Calculated properties

Crystal	Symmetry	Case	Functional	Remark	Result
thermal ALD of RuSi on Ru/Si-terminated CsCl-type RuSi(110) from Ru(acac)2(CO)2, then SiH2I2	-	doses: 10 Pa for 2 s then 100 Pa for 10 s, with 5 s purges, acac: acetylacetonate	a mean-field microkinetic model on r2SCAN+rVV10//rev-vdW-DF2 (worse than guessing on published processes)	this model missed its lab check; the model has no sink for the precursor's carbon, so any that stays limits growth; some by-products' volatility is assumed; saturation is unsure, as dense layers rebuild the surface; no growth of RuSi, with solid SiO2 favoured; that may be false, as this functional puts deposition too far uphill; not yet steady	net Ru growth per cycle (400 °C) 0.0069 atoms/nm²; net Si growth per cycle (400 °C) 0.010 atoms/nm²
adlayer of CH3CH(CH2)CH3 on the Al-terminated (110) facet of ZrAl3 in the D0₂₃ structure	-	periodic surface cell of 1.47 square nanometres	r2SCAN+rVV10//rev-vdW-DF2	not checked against measurements	mean formation energy per adsorbate (0.7 per nm², against CH4(g) and H2(g)) 2.32 eV; mean formation energy per adsorbate (1.4 per nm², against CH4(g) and H2(g)) 2.34 eV; mean formation energy per adsorbate (2.0 per nm², against CH4(g) and H2(g)) 2.29 eV; mean formation energy per adsorbate (2.7 per nm², against CH4(g) and H2(g)) 2.30 eV; mean formation energy per adsorbate (3.4 per nm², against CH4(g) and H2(g)) 2.33 eV; mean formation energy per adsorbate (4.1 per nm², against CH4(g) and H2(g)) 2.33 eV
amorphous La2Si2O7	-	one H2 molecule, at one cell's bottleneck, in a ring of 2 La, 3 Si and 5 O atoms, centred 0.85 Å from the nearest atom of the undisturbed glass, closest contact H to O 2.03 Å, at the transition state	r2SCAN+rVV10	a learned potential made the glass; bonds of the glass change	Bader charge of the molecule -0.01 e; bond length in the molecule 0.756 Å; largest displacement of an atom of the glass 1.86 Å; strain energy of the glass 0.79 eV; strain energy that stays once the gas is removed 0.12 eV
rutile TiO2	P42/mnm	Sc on Ti's site, in the growth that favours it most, with chemical potentials relative to the elements of -8.05 eV for Sc and -7.76 eV for Ti	r2SCAN with HSE06 band edges	not checked against measurements	formation energy with Fermi level at valence band top (charge +1) 1.81 eV
rutile TiO2 with 2 Ti replaced by Al and 1 oxygen vacancy in a supercell of 8 formula units	-	film orientation: (101), in-plane lattice: clamped to IrO2, space group: P1, configuration: lowest in energy found	LDA	not checked against measurements; the film keeps a shear from its dopants' order	strain imposed on the film's plane through the basal lattice constant (positive if tensile) -1.42 %; strain imposed on the film's plane through lattice constant c (positive if tensile) 7.26 %
a Ga vacancy near the interface of SiO2 on the polar faces of Al0.25Ga0.75N	-	5.8 Å into the Al0.25Ga0.75N from interface 1, the metal face, (0001), of Al0.25Ga0.75N against SiO2, at a site bonded to 4 N, Fermi level at the VBM of Al0.25Ga0.75N, against α-Ga	HSE06	one site in one model; the defect moves or rebonds away from this site; an unsure charge correction; a hybrid's energy for a metal is a doubtful reference; not checked against measurements	formation energy (charge +3) 4.69 eV
the gas-phase abstraction Cu(P(CH3)3)Cp + OH → Cu(P(CH2)(CH3)2)Cp + H2O	-	-	ωB97M-V//ωB97X-D3(BJ)	-	Eckart tunneling factor at the highest transition state (100 °C) 1; Eckart tunneling factor at the highest transition state (200 °C) 1; Eckart tunneling factor at the highest transition state (300 °C) 1; Eckart tunneling factor at the highest transition state (400 °C) 1
the reaction SiH4* + Cl* → SiH3* + HCl* on Si-terminated tetragonal WSi2(112) precovered with 8.0 Cl per nm²	-	1.24 nm² cell	optB88-vdW//rev-vdW-DF2	the same calculation in rev-vdW-DF2 missed its lab check on clean surfaces' barriers; the surface itself rearranges; the layer rearranges into a lower form than its reference; the layer has a lower arrangement that the search missed; the barrier may be too high, as the path starts above the reactants' lowest state; the layer rearranges into a higher form than its reference, and a lower one may exist; may include a further rebuilding of the surface	activation barrier from the separately adsorbed reactants 2.26 eV
an O vacancy holding one H in amorphous In-W oxide (In:W = 14:1)	-	mean over sites	HISS	a learned potential made the glass; not checked against measurements; only 4 of 12 sites gave a value; in r2SCAN it would probably ionise first at some sites	lowest single-hop barrier (charge +1, the O about the H rearrange) 0.59 eV
the reaction CH4* → CH3* + H* on Al-terminated Al3Ti(110) precovered with 8.6 CH3 per nm²	-	1.4 nm² cell	optB88-vdW//rev-vdW-DF2	the same calculation in rev-vdW-DF2 missed its lab check on clean surfaces' barriers; the layer has a lower arrangement that the search missed; the surface itself rearranges; counts from the reactant's rearranged layer; the top may be too high, as its layer is in a higher form than the reactant's; the layer is metastable	energy of the transition state relative to the gas-phase reactant 2.71 eV; energy of the transition state less that on the clean surface, both relative to the gas 1.16 eV
gas-phase dissociation ZrCl2(OMe)2 → ZrCl(OMe)2 + Cl	-	-	CCSD(T)//ωB97X-D3(BJ)	not checked against measurements	bond dissociation energy at 0 K 5.09 eV
cubic titanium nitride TiN	Fm-3m	open step along [11-2] on the Ti-ended (111) surface, step one layer high on the unreconstructed (153) vicinal surface (terrace width 4.5 Å), edge termination ranked second in PBEsol energy at midway μ, least-coordinated atom Ti, 2-fold, same composition as bulk and terraces	PBEsol	such dipoles came out smaller than the few measured ones	step dipole moment per period (positive if it lowers the work function) 0.931 D
wurtzite BeO	P63mc	sodium incorporated on the beryllium sublattice	r2SCAN with HSE06 band edges + a polaron self-interaction correction	such peaks were too low in GaN; this method missed its lab check on levels	emission peak if radiative (electron capture at charge 0) 5.99 eV
product complex of the gas-phase ligand exchange MoO2(acac)2 + AlCl3 → MoO2(acac)Cl + Al(acac)Cl2	-	singlet; acac: acetylacetonate	ωB97M-V//ωB97X-D3(BJ)	not checked against measurements	enthalpy at 298 K relative to the separated reactants -189.6 kJ/mol
the gas-phase oxidative addition NiCl2 + CH3OH → NiH(CH3O)Cl2	-	-	ωB97X-D3(BJ)	-	Hirshfeld charge on the Ni in the first reactant 0.41 e; O-H distance (reacting bond in the second reactant) 0.96 Å; O-H Mayer bond order (reacting bond in the second reactant) 0.98; Hirshfeld charge on the O in the second reactant -0.26 e
diffusion of C within the plane of the Σ3 (112)/[1-10] symmetric tilt GB of FCC Cu	-	-	r2SCAN	this method missed its lab check	migration barrier of the interstitial C (along [1-10]) 0.54 eV; migration barrier of the interstitial C (along [11-1]) 1.35 eV
diamond cubic Si	Fd-3m	Pt on Si's site next to Se on Si's site, charge +1, spin 1/2, about C1 symmetry, nucleus: Si with 1 Pt at 2.32 Å and 3 Si at 2.33 to 2.41 Å, 2.32 Å from the atom with the most spin	HSE06	sensitive to the k-mesh; rough, as it's sensitive to the k-mesh; the isotropic part lacks core polarization	principal ²⁹Si hyperfine value (smallest in size) -37.5 MHz; principal ²⁹Si hyperfine value (middle in size) -39.5 MHz; principal ²⁹Si hyperfine value (largest in size) -68.1 MHz
amorphous In-Ga-Zn-O (In:Ga:Zn = 2:3:1)	-	O atom (bonded to 4 In at 2.17 to 2.23 Å), quenched sample no. 7, free of defects	HSE06 on r2SCAN geometries	such values missed their lab check; a learned potential made the glass	quadrupole coupling C_Q of ¹⁷O 1.04 MHz
hydroxylated monoclinic (-111) HfO2 with surface densities of 2.3 × 10¹⁴ cm⁻² terminal OH, 2.3 × 10¹⁴ cm⁻² bridging OH and 2.3 × 10¹⁴ cm⁻² H2O	-	surface Hf atom (bonded to 6 O, and to O of the adsorbate; 2.0 Å below the adsorbate-free surface's top heavy atom) beside intact adsorbed iPrOH, surface concentration Γ = 0.76 nm⁻²	HSE06 ΔSCF on r2SCAN+rVV10 geometries	its lab check passed, but had no case like this; its calibration, in a metal, may not carry over; less sure for a transition metal in a compound	core-level Hf 4f7/2 binding energy (from the vacuum level of the adsorbate-free surface, calibrated to one measured line) 21.14 eV
tetragonal HfSiO4	I41/amd	complex formed by a silicon-on-hafnium antisite defect and titanium incorporated on the hafnium sublattice, charge +1, spin 1/2, about C1 symmetry, nucleus: Hf with 8 O at 2.07 to 2.48 Å, 2.16 Å from the atom with the most spin	r2SCAN on HSE06 geometries	-	net spin on the atom (in its Voronoi cell) -0.011 electrons
fragmentation of the adsorbed aluminum amidinate Al(Me-amd)(C2H5) into Al(Me-amd)* + C2H5* on RuAl(110) terminated by a layer of aluminum and ruthenium atoms	-	Me-amd: N,N'-dimethylacetamidinate	RPBE//rev-vdW-DF2	this method puts whole depositions too far uphill	reaction energy (each species adsorbed separately) -0.46 eV
AlN:Ca,Ti (8.33 and 8.33 cat%, respectively), layered hexagonal structure with the layers fixed flat	-	epitaxially strained to the (0001) plane of the wurtzite phase at -1% biaxial strain, single Al40Ca4Ti4N48 SQS	PBEsol	not checked against measurements	lattice constant a 3.155 Å; lattice constant c 4.513 Å
triclinic Ge4Se3S	P-1	iridium incorporated on the germanium sublattice, chemically ordered alloy, 2i lattice site, coordination shell of 1 S and 2 Se with mean radius 2.53 Å	r2SCAN+rVV10	-	distance from the Ir atom to its nearest neighbour, S (charge +1) 2.44 Å; displacement of the Ir atom from the lattice site (charge +1) 0.97 Å; distance from the Ir atom to its nearest neighbour, S (charge 0) 2.44 Å; displacement of the Ir atom from the lattice site (charge 0) 0.95 Å; distance from the Ir atom to its nearest neighbour, Ge (charge -1) 2.44 Å; displacement of the Ir atom from the lattice site (charge -1) 0.92 Å
H at an interstitial site in amorphous In-W oxide (In:W = 5:1 at. ratio)	-	total charge -1, r(H–In)₁ = 1.92 Å, r(H–In)₂ = 1.92 Å, r(H···O) = 2.45 Å to the nearest O	r2SCAN	a learned potential made the glass; this method's wavenumbers just missed their lab check	highest harmonic wavenumber of H 1210 cm-1; Bader charge of H -0.41 e
amorphous In-Ga-Zn-O (In:Ga:Zn = 2:1:3)	-	O atom (of a hydroxyl; neighbours Zn at 2.06 Å (which has 4 O), In at 2.17 Å (5 O), In at 2.50 Å (6 O); H at 0.985 Å; 0.98 Å from the defect) at two interstitial H from a split H2 (charge 0; as one H on metal and a hydroxyl; the metals nearest to either H are Zn at 1.7 Å, Zn at 1.8 Å, Zn at 2.2 Å, In at 2.6 Å and In at 2.8 Å)	r2SCAN ΔSCF	a learned potential made the glass	core-level O 1s binding-energy shift (relative to its element's mean in the defect-free film) 1.52 eV
amorphous InGaZnO4 with 6.9 OH per nm²	-	band of the bend of OH bonded to Ga and In (the higher in wavenumber of 2 such; one mode per cell) at the reacting site after the step O-MoO2Cl* + H2O → O-MoO2(OH)* + HCl (earlier: MoO2Cl2 binds at O-H and loses Cl as HCl), 1.2 nm² cell	PBEsol	such values missed their lab check in r2SCAN+rVV10; one small patch, and a learned potential made the glass; the product may have lower forms	harmonic wavenumber 1055 cm-1
beta-Ga2O3	C2/m	complex formed by lithium incorporated on the gallium sublattice and hydrogen in an interstitial position, charge +1, spin 1, on the Ga site with 4 O at a mean 1.84 Å, about Cs symmetry, nucleus: O with 1 Li at 1.88 Å and 2 Ga at 1.89 to 2.00 Å, with the most spin, mean of 2 alike	DD-PBE0 on HSE06 geometries	-	isotropic ¹⁷O hyperfine coupling a -31.9 MHz; axial ¹⁷O hyperfine coupling b (A∥ = a + 2b) -62.2 MHz; quadrupole coupling eQVzz/h of ¹⁷O -12.2 MHz; net spin on the atom (in its Voronoi cell) 0.810 electrons
cubic GaAs	-	complex formed by boron incorporated on the gallium sublattice and a gallium-on-arsenic antisite defect, charge -1, spin 1/2, about Cs symmetry, nucleus: As with 4 Ga at 2.45 to 2.46 Å, 4.1 Å from the atom with the most spin, mean of 2 alike	r2SCAN on HSE06 geometries	the isotropic part lacks core polarization; in a test radical the isotropic part was over 25% off the all-electron value	isotropic ⁷⁵As hyperfine coupling a 16.1 MHz; axial ⁷⁵As hyperfine coupling b (A∥ = a + 2b) 6.94 MHz
Si2N2O	-	recoiling O atom, sinoite-type, a > b > c, coordinated by 2 Si, 200-atom cell, T = 0 K, initial velocity along [-0.15 1 0.99], 64° from a bond vector toward a neighbor, aimed to miss the O atom 3.3 Å ahead by 0.7 Å, one run at a recoil energy of 15.7 eV	r2SCAN molecular dynamics	-	kinetic energy of the struck atom (at 2.45 fs) 15.19 eV; kinetic energy of the struck atom (at 4.09 fs) 14.48 eV; kinetic energy of the struck atom (at 5.74 fs) 13.66 eV; kinetic energy of the struck atom (at 8.3 fs) 12.02 eV; kinetic energy of the struck atom (at 12.88 fs) 7.56 eV; kinetic energy of the struck atom (at 18.48 fs) 3.44 eV
a-HfOF2	-	reaction HfI3* + F* → Hf vacancy + HfFI3(g) at a top Hf atom (originally bonded to 6 F), in-plane supercell area: 1.39 nm2	RPBE//r2SCAN+rVV10	not checked against measurements; a state may be metastable; one site of one small amorphous model	desorption energy of the etch product -0.04 eV
SiO2 layer on the 4H-SiC(1-100) surface	-	Si atom (bonded to 4 O at 1.57 to 1.71 Å; 3.2 Å from the defect's centre; 2.0 Å into the amorphous SiO2 from the interface) at a Si dangling bond (backed by three C) (charge +1; 0.6 Å into the 4H-SiC from the interface) in a stack	HSE06 ΔSCF	atoms' shifts narrowly missed their lab check; one small model of the interface; the frozen core made Si's shifts 12% too large in test molecules; includes this model's interface dipole	core-level Si 2p binding-energy shift (relative to the mean line inside the 4H-SiC without the defect) 3.24 eV
hydroxylated bixbyite In2O3(111) surface with 3.4 bridging OH groups per nm²	-	O atom (in C5H7O2; bonded to C, and to In of the surface; one of 2 alike) of reacted acetylacetone (enol) (split into C5H7O2 (on In) and H (on O)), surface concentration Γ = 0.56 nm⁻²	HSE06 ΔSCF on r2SCAN+rVV10 geometries	not checked against measurements; other products may be lower	core-level O 1s binding-energy shift (relative to O bonded to C in gaseous Hacac) -1.37 eV